Calculated properties

Fe₃Pt₄PdNi₄ (Pm), neutral vacant Ni site (next to 4 Fe, 4 Ni, 2 Pd and 2 Pt), 24-atom simulation cell | AM05 | density of states N(E) averaged over approximately EF ± 0.4 eV: 0.993 states/eV per atom | spin polarisation near the Fermi level: -50.11 % | total magnetic moment per cell: 26.83 Bohr magnetons | maximum site-projected spin moment: 3.111 Bohr magnetons
CaZn3Ga (I4mm), In substituting for Ga, 1 in 5 | r2SCAN+SOC | density of states N(E) averaged over approximately EF ± 0.4 eV: 0.381 states/eV per atom